Simulation summary

1. wurtzite-structure GaN containing 2.08 at.% lithium and 4.17 at.% titanium relative to total cations, stress-free, one quasi-random Ga45Ti2LiN48 cell, lowest unconstrained path found for polarization reversal in 48 formula units: GGA-PBEsol (remark: not checked against measurements) transition-state energy for polarization switching, relative to the initial polar state 104.5 meV per formula unit
2. Mo at the Ir Σ3 (112)[1$\bar{1}$0] symmetric tilt GB (fcc), substituting on the most compressed Ir site, one solute atom per 0.72 nm²: r²SCAN (remark: this method missed its lab check) impurity segregation energy with respect to the substitutional position in bulk Ir (negative = attractive) 0.10 eV